Calculations on the reaction Sn-O + H2O → Sn-OH + H-O of one molecule with one Sn-O bond in amorphous ZnSnO3 (at one 2.29 Å bond picked for a low product, with the attacked Sn bonded to 6 O, and the leaving O to 2 Zn and 2 Sn at angles of 97°, 102° and 133° to the bond) with r2SCAN+rVV10 (remark: a learned potential made the glass; other bonds change too; the attacked bond doesn't fully break) yield a zero-point vibrational energy (ZPVE) correction to the saddle-point energy relative to the free molecule and the gas-free glass of 0.00 eV and a ZPE correction to the reaction energy (from the gas-phase molecule and pristine glass) of 0.08 eV.
With r2SCAN+rVV10, we obtain for the etch step (*O)2SiF2 + HCl(g) + NH3(g) → (*O)SiClF2 + *OH + NH3(g) (HCl breaking the Si-O back bond, with NH3 as the proton's relay; once the site has reacted with 1 HF) on amorphous SiO2 with a surface OH density of 4.1 nm⁻² (reacting Si: initial d(Si-F) = 1.57, 1.58 Å, d(Si-O) = 1.60, 1.61 Å, 1.61 Å bond broken, 1.45 nm² supercell) (remark: one patch of a glass that a learned potential made; one site of one small amorphous model; the saddle covers only a later part of the step; the surface is metastable, as it has a lower form) a ZPE correction to the transition-state energy relative to the separated reactants of 0.19 eV.
With r2SCAN+rVV10, we obtain for the reaction Se-Se + H2S → Se-SH + H-Se of one molecule with one Se-Se bond in amorphous GeSe2 (at one 2.36 Å bond picked as typical, with the attacked Se bonded to 1 Se and 1 Ge, and the leaving Se to 1 Ge and 1 Se at an angle of 98° to the bond) (remark: a learned potential made the glass; other bonds change too; the highest of 2 saddles) a zero-point vibrational energy (ZPVE) correction to the saddle-point energy relative to the free molecule and the gas-free glass of 0.04 eV.
With r2SCAN+rVV10, we obtain for the reaction Si-O + HBr → Si-Br + H-O of one molecule with one Si-O bond in a-SiOCN (11 at.% H, Si40O40N18C10H14 supercell) (one representative 1.61 Å bond in a 152° Si–O–Si linkage, with 2 O, 1 N and 1 C ligands on the attacked Si and 2 Si on the leaving O) (remark: the glass is a bond-switching model; the attacked bond doesn't fully break) a zero-point vibrational energy (ZPVE) correction to the saddle-point energy relative to the free molecule and the gas-free glass of 0.13 eV and a ZPE correction to the reaction energy (from the gas-phase molecule and pristine glass) of 0.14 eV.
With r2SCAN+rVV10, we obtain for the reaction Si-C + HBr → Si-Br + H-C of one molecule with one Si-C bond in organosilicate glass (SiCOH) with 25% of its bridges as Si-CH2-Si (Si32C16O48H32 model) (scissile bond of 1.87 Å chosen to give a low-energy product, attacked Si center bearing 2 O and 2 C, departing C bearing 2 H and 2 Si, angled 103°, 114° and 116° from that bond) (remark: the glass is a bond-switching model; other bonds change too) a zero-point vibrational energy (ZPVE) correction to the saddle-point energy relative to the free molecule and the gas-free glass of 0.07 eV.
Calculations on the reaction Si-O + HF → Si-F + H-O of one molecule with one Si-O bond in amorphous Na2Si2O5 (at one 1.64 Å bond picked as typical, with the attacked Si bonded to 4 O, and the leaving O to 2 Si at an angle of 130° to the bond) with r2SCAN+rVV10 (remark: a learned potential made the glass; other bonds change too; the highest of 2 saddles) yield a zero-point vibrational energy (ZPVE) correction to the saddle-point energy relative to the free molecule and the gas-free glass of 0.07 eV.
With r2SCAN+rVV10, we obtain for the reaction Se-Se + H2O → Se-OH + H-Se of one molecule with one Se-Se bond in amorphous As2Se3 (at one 2.36 Å bond picked as typical, with the attacked Se bonded to 1 Se and 1 As, and the leaving Se to 1 Se and 1 As at an angle of 108° to the bond) (remark: a learned potential made the glass; the highest of 2 saddles) a zero-point vibrational energy (ZPVE) correction to the saddle-point energy relative to the free molecule and the gas-free glass of -0.08 eV.
With r2SCAN+rVV10, we obtain for the reaction CH3(g) + H* → CH4(g) (abstraction by a radical) at a surface N adatom on H-covered InN(0001)-(2×2) surface with N adatoms (surface supercell of 1.30 nm²) a zero-point energy correction to the transition-state energy relative to the separated reactants of -0.03 eV and a zero-point energy correction to the reaction energy from the separated reactants to the separated products of 0.10 eV.